Calculated properties

Calculations on an O atom (bonded to 2 In and 1 Ga at 1.83 to 2.18 Å) in non-crystalline In–Ga–Zn oxide with [In]:[Ga]:[Zn] = 3:1:1 (defect-free quenched configuration #2) with r²SCAN (remark: such values missed their lab check; a learned potential made the glass) yield a quadrupole coupling C_Q of ¹⁷O of 3.75 MHz and a field-gradient asymmetry η of 0.56.

Calculations on an inhibitor layer of CF3C2H4SH (bound by CF3C2H4SH + OH* → C3H4SF3* + H2O) on amorphous Al2O3 with 7.2 OH/nm² (A = 1.11 nm² per cell) with rev-vdW-DF2//r2SCAN+rVV10 (remark: r2SCAN+rVV10 missed its lab check on layers' densities and losses; one patch of a glass that a learned potential made; the full layer is unfavourable at 200 °C and 100 Pa; the slab has a lower form) yield a reaction energy per added molecule (from 1.8 to 2.7 per nm²) of 0.24 eV and a reaction energy per added molecule (from 2.7 to 3.6 per nm²) of 0.45 eV.

Calculations on Cu substituting for one Co atom at a depth of 2.1 Å in Al/Co-terminated CoAl(110) with BEEF-vdW on rescaled rev-vdW-DF2 geometries (remark: the same calculation in rev-vdW-DF2 missed its lab check on pure metals) yield a substitution energy (Cu taken from solid Cu, Co returned to ferromagnetic solid Co) of 0.63 eV and a segregation energy (from the like site 4.1 Å deep, negative if this site is favored) of -0.40 eV.

Calculations on the reaction Ta((CH3)3CN)(N(CH3)2)2(NH3)* → Ta((CH3)3CN)(N(CH3)2)(NH3)* + N(CH3)2* on N-terminated ε-TaN(10-11) with optB88-vdW//rev-vdW-DF2 (remark: the same calculation in rev-vdW-DF2 missed its lab check; the barrier may be too low, as DFT didn't follow the whole path) yield an activation barrier from the adsorbed reactant of 0.64 eV.

Calculations on single Ta adatom on a free-standing pristine 1T-TiS2 monolayer with r2SCAN+rVV10 (remark: this method missed its lab check; a lower state that displaces an atom of the sheet isn't counted) yield a binding energy (at its deepest site, against the free atom, positive if bound) of 7.53 eV and an energy relative to bulk Ta (at its deepest site) of 0.78 eV.

With LAK + Boltzmann transport, we obtain for MnP-type RhSi(010) with one adsorbed F atom per cell (142 Å² surface cell) (remark: the same calculation in r2SCAN missed its lab check on pure metals) a diffuseness 1 - p of electron scattering (share of drift momentum lost, 0 if specular) of 0.688, an added resistivity times thickness per surface of a thick film (averaged over current directions) of 139.55 μΩ cm nm, an added resistivity times thickness per surface of a thick film (current along [100]) of 227.79 μΩ cm nm, an added resistivity times thickness per surface of a thick film (current along [001]) of 51.13 μΩ cm nm, a diffuse-scattering cross-section per defect of -1.4 Å² and a rise in resistivity times thickness over the clean surface's, scaled to one defect per nm² of -2.84 μΩ cm nm.

With r²SCAN, we obtain for an O atom (bonded to 2 Ga and 1 Zn; 3.35 Å from the defect) at interstitial H (charge -1; as H on metal; nearest metals Ga at 1.6 Å, Ga at 2.0 Å, Ga at 2.8 Å, Zn at 3.3 Å and In at 3.4 Å) in amorphous InGaZnO4 with a low mass density of 4.75 g cm⁻³ (remark: not checked against measurements; a learned potential made the glass; usually not the lowest form at this charge; without the cell's charged background, about 0.2 eV higher per unit of positive charge; with the core hole its sign may differ) an initial-state O 1s binding-energy shift (relative to its element's mean in the defect-free film) of 0.11 eV and an initial-state O 1s binding-energy shift (relative to the same atom without the defect) of 0.02 eV.

With optB88-vdW on rev-vdW-DF2 geometries, we obtain for an ordered monolayer of the thiol C8H18S (R-SH → RS* + ½ H2, R = octyl) on pristine Cu(100) (4.51 molecules/nm², 2 per cell) (remark: this kind of calculation missed its lab check; without the metal adatoms that real thiolates bind; such changes were mostly too negative; noisy by about 0.05 eV) a change in work function on coating of -1.85 eV.

With ωB97M-V//r2SCAN+rVV10, we obtain for the reaction O-H* + Ru(PhEt)(Et-chd) → O-Ru(PhEt)(Et-chd·H)* (Ru(PhEt)(Et-chd) = (1-ethyl-1,4-cyclohexadiene)(ethylbenzene)ruthenium) at a full inhibitor layer of (dimethylamino)trimethylsilane (bound by SiMe3(NMe2) + H* → SiC3H9* + C2H7N; 0.7 per nm²) on model SiOCH: methylated a-SiO2, 2.8 Si-CH3 nm⁻², 1.4 OH nm⁻² (A = 1.45 nm² per cell) (remark: not checked against measurements; one patch of a glass that a learned potential made; the slab may have a lower form) a reaction energy (from the separated reactants to the adsorbed products) of -0.26 eV.

Calculations on an In atom (bonded to 7 O; to 6 O without the defect; 2.71 Å from the defect) at interstitial H (charge -1; as a hydroxyl; nearest metals Ga at 2.4 Å, In at 2.7 Å, In at 2.7 Å, In at 2.8 Å and In at 2.8 Å) in amorphous In-Ga-Zn oxide (In:Ga:Zn = 2:1:1) with LAK on r2SCAN geometries (remark: such values missed their lab check, which had only other elements; a learned potential made the glass; metals trap two of the electrons, and in HSE06 such forms are almost never as stable as charge +1) yield a quadrupole coupling C_Q of ¹¹⁵In of -143 MHz.

With HSE06 on r2SCAN geometries, we obtain for an In atom (bonded to 6 O; 3.72 Å from the defect) at interstitial H (charge +1; as a hydroxyl; nearest metals In at 2.6 Å, In at 2.6 Å, Ga at 2.7 Å, In at 3.1 Å and Zn at 3.2 Å) in amorphous In-Ga-Zn oxide (In:Ga:Zn = 10:1:1) (remark: such values missed their lab check, which had only other elements; a learned potential made the glass) a quadrupole coupling C_Q of ¹¹⁵In of -136 MHz.

Calculations on La/Na co-substituted Sr3Ti2O7 (Ruddlesden-Popper phase, 1 La and 1 Na replacing Sr in 2 f.u.) (relaxed to zero stress, lowest-energy configuration sampled, SG P1) with PBEsol (remark: not checked against measurements) yield a lowest zone-center optical phonon (24-atom cell, no LO-TO splitting) of 59 cm-1 and a highest zone-center optical phonon (24-atom cell, no LO-TO splitting) of 810 cm-1.

Calculations on B_{Si}-Al_{Si} in 4H-SiC (4H polytype, charge 0, Cs symmetry, local vibrational mode: the 2nd highest of 3, in a phonon gap) with r²SCAN (remark: its lab check passed, but had no case like this; the structure may be metastable in r2SCAN) yield an isotope shift of the harmonic wavenumber (¹⁰B in place of ¹¹B at the defect's B) of 3.7 cm-1 and an isotope shift of the harmonic wavenumber (¹³C in place of ¹²C at a C 1.68 Å from the defect's B) of -10.4 cm-1.

Calculations on an O atom (bonded to 1 In and 3 Ga; to 3 Ga without the defect; 3.34 Å from the defect) at an O vacancy holding one H (charge -1; as H on metal; the missing O was bonded to 1 In and 2 Ga; nearest metals In at 1.5 Å, Ga at 1.7 Å, Ga at 2.7 Å, Ga at 3.5 Å and In at 3.7 Å) in amorphous indium gallium oxide with an atomic In:Ga ratio of 1:1 with LAK on r2SCAN geometries (remark: such values missed their lab check; a learned potential made the glass; metals trap two of the electrons, and in HSE06 such forms are almost never as stable as charge +1) yield a quadrupole coupling C_Q of ¹⁷O of 2.05 MHz.

Calculations on a P atom (bonded to 3 Ga at 2.39 to 2.40 Å and 1 In at 2.53 Å; 0.7 Å into the In0.5Ga0.5P from the interface) in a stack of pseudomorphic In0.5Ga0.5P on GaAs(001) with HSE06 (remark: one small model of the interface; the alloy is an ordered stand-in) yield an intrinsic-atomic-orbital (IAO) charge of P (ground state) of -0.18 e.

Calculations on the gas-phase ion-pair formation e⁻ + RuCpCl(CO) → RuCp(CO)⁺ + Cl⁻ + e⁻ with r2SCAN-D4//ωB97X-D3(BJ) (remark: not checked against measurements) yield a thermochemical threshold energy at 0 K of 7.16 eV.

Calculations on gaseous ZnEt(thf) (name: ethyl(tetrahydrofuran)zinc) with ωB97M-V//ωB97X-D3(BJ) (remark: not checked against measurements) yield an adiabatic ionization energy of 4.84 eV.

With r2SCAN ΔSCF, we obtain for V_{Ge} in alpha-quartz GeO2 (P3_121) (charge 0, atom: O with 2 Ge at 1.72 to 1.73 Å, 2.5 Å from the defect) (remark: such values missed their lab check) a core-level O 1s binding-energy shift (relative to the perfect crystal) of -0.32 eV, an initial-state part of the O 1s shift (relative to the perfect crystal) of -0.38 eV and a final-state (screening) part of the O 1s shift (relative to the perfect crystal) of 0.06 eV.

With PBEsol, we obtain for Al,Ge-codoped polar orthorhombic (Pca2_1) Hf0.5Zr0.5O2 with Al on 6.25% and Ge on 3.12% of the cation sites and compensating vacancies on 1.56% of the O sites (zero stress, single Zr15Hf14Al2GeO63 SQS, homogeneous polarization switching via the tetragonal phase) (remark: not checked against measurements; the tetragonal structure is distorted) a switching barrier of 52.3 meV per formula unit, an energy of the reversed state relative to the start, with the dopants left in place of 44.3 meV per formula unit and a spontaneous polarization (half the charge switched along c) of 40.7 μC/cm².

Calculations on BiRe2O6 (C2/c) (r2SCAN-relaxed structure, b < c < a) with PBEsol yield a product ρλ of resistivity and mean free path (constant mean free path, from the conductivity's mean over directions) of 29.6 ×10⁻¹⁶ Ω m².

Calculations on a Zn atom (bonded to 4 O; 2.24 Å from the defect) at interstitial H (charge +1; as a hydroxyl; nearest metals Zn at 2.2 Å, Ga at 2.4 Å, In at 2.5 Å, In at 2.8 Å and In at 2.9 Å) in non-crystalline In–Ga–Zn oxide with [In]:[Ga]:[Zn] = 5:1:3 with HSE06 on r2SCAN geometries (remark: such values missed their lab check; a learned potential made the glass) yield a quadrupole coupling C_Q of ⁶⁷Zn of 19.8 MHz.

With RPBE//r2SCAN+rVV10, we obtain for the etch step (*Si)3Si• + Br2(g) → (*Si)3SiBr + Br(g) (the dangling bond taking Br from Br2) on Si(111) surface with each topmost Si atom bonded to one H atom (simulation cell of 1.15 nm²) (remark: not checked against measurements) a desorption energy of the gaseous product of 0.23 eV.

Calculations on Ti on Ta's site in amorphous TaC (mean over sites) with PBEsol on r2SCAN geometries (remark: not checked against measurements; a learned potential made the glass) yield a substitution energy (against bulk Ti and bulk Ta) of -0.45 eV.

Calculations on an unsupported 8-cation-layer HfO2 (001) slab cleaved from the monoclinic P21/c phase (2 H2O adsorbed on each surface per 26 Å² cell) with r2SCAN+rVV10 (remark: not checked against measurements) yield a mean bond length of O bound to 2 cations (at the surface) of 2.04 Å, a mean Bader charge of O bound to 2 cations (at the surface) of -1.28 e, a mean bond length of O bound to 3 cations (at the surface) of 2.09 Å, a mean Bader charge of O bound to 3 cations (at the surface) of -1.30 e, a mean bond length of O bound to 4 cations (at the surface) of 2.20 Å and a mean Bader charge of O bound to 4 cations (at the surface) of -1.34 e.

With ωB97M-V//PBE0-D3(BJ), we obtain for the gas-phase reaction WCl3 → WCl2 + Cl (remark: a ground state's spin is unsure) a bond dissociation enthalpy at 298 K of 429.6 kJ/mol, a Gibbs energy of reaction at 298 K and 1 bar of 389 kJ/mol, a Gibbs energy of reaction at 500 K and 1 bar of 361 kJ/mol and a Gibbs energy of reaction at 700 K and 1 bar of 333 kJ/mol.

Calculations on splitting of chemisorbed SiHCl3 into adsorbed SiCl3 and a hydrogen adatom on Si-terminated NiSi2(111) with rev-vdW-DF2 (remark: not checked against measurements) yield a reaction energy (each species adsorbed separately) of -0.80 eV.

Calculations on CH2C* dissociation to CHC* + H* on the CoSi(100) surface exposing both Co and Si with harmonic transition-state theory on RPBE//rev-vdW-DF2 yield a log10 of the forward rate constant in s⁻¹ (200 °C) of 3.7, a log10 of the forward rate constant in s⁻¹ (300 °C) of 5.4, a log10 of the forward rate constant in s⁻¹ (400 °C) of 6.5 and a log10 of the backward rate constant in s⁻¹ (300 °C, per site at unit coverages) of 8.2.

Calculations on the gas-phase dissociative ionization e⁻ + GaH2(NEt2) → GaH2⁺ + NEt2 + 2 e⁻ with CCSD(T)//ωB97X-D3(BJ) (remark: not checked against measurements) yield a thermochemical threshold energy at 0 K of 10.54 eV.

With scalar-relativistic r2SCAN, we obtain for the Ar–In pair (neutral atoms, isolated) (head-on approach along the lowest potential curve found, at the stated c.m. energy) (remark: not checked against measurements) a distance of closest approach (at 1000 eV) of 0.588 Å and a distance of closest approach (at 3000 eV) of 0.3971 Å.

Calculations on methoxo(methyl)bis(methylcyclopentadienyl)hafnium adsorbed on a full inhibitor layer of bis(dimethylamino)dimethylsilane (bound by SiMe2(NMe2)2 → SiC6H17N2* + ½ H2; 1.9 per nm²) on bare Ru(0001) (1.57 nm² cell) with transition-state theory on r2SCAN+rVV10 (remark: not checked against measurements; with estimated vibrations) yield a Arrhenius activation energy of molecular desorption (250 °C) of 0.71 eV, a log10 of the prefactor of molecular desorption in s⁻¹ (250 °C) of 18.8, a log10 of the rate constant of molecular desorption in s⁻¹ (150 °C) of 10.3, a log10 of the rate constant of molecular desorption in s⁻¹ (250 °C) of 12.0 and a log10 of the rate constant of molecular desorption in s⁻¹ (350 °C) of 13.0.

With binary-encounter-Bethe (BEB) theory on Hartree-Fock orbitals with an ωB97M-V threshold, we obtain for gaseous Ni(C2H4)(CO) (name: carbonyl(ethylene)nickel) (remark: not checked against measurements; its ionization threshold is unsure; Hartree-Fock's electronic state may differ from DFT's) a peak total electron-impact ionization cross section of 11.0 Å² and an electron energy at the peak of the ionization cross section of 98 eV.

With DD-RSH-CAM, we obtain for Cu_{Zn} in zincite (ZnO) (remark: this method missed its lab check on levels) an emission width at 300 K (electron capture at charge +1) of 0.60 eV.